DFT results

formula & symmetry & system & functional & theoretical band-gap energy [eV] & experimental value \\
\hline
BaCa2Mg & - & (110) film, thickness ≈ 12 Å, indices referred to the ordered cell & HSE & 0.00 & - \\
ordered InP0.75As0.25 & - & (11-20) film, thickness ≈ 10 Å, indexed as {110} in the underlying cubic cell, Sb substituted for the outermost As & HSEsol & 1.45 & - \\
hexagonal close-packed Sn(0001) surface & - & film thickness 16.0 Å & r²SCAN & 0.00 & bulk Sn (α): band gap 0.0 eV (300 K, direct) \\
FeNiSe4 & C2/m & - & r²SCAN & 0.00 & - \\